| Crystal | Space group | Case | Method | Maximum local magnetic moment (PBEsol+U+V) [μ_B] |
|---|---|---|---|---|
| spinel cobalt ferrite | - | element: Fe | PBEsol+U+V (U and V by linear response) | 3.96 |
| BaSrFe4O8 | P-31m | element: Fe | PBEsol+U+V (U and V by linear response) | 3.57 |
| Ga2VO4 | Imma | element: V | PBEsol+U+V (U and V by linear response) | 2.22 |
| CuMnO2 | C2/m | element: Mn | PBEsol+U+V (U and V by linear response) | 3.45 |
| palladinite (palladium oxide) | - | element: Pd | PBEsol+U+V (U and V by linear response) | 0.00 |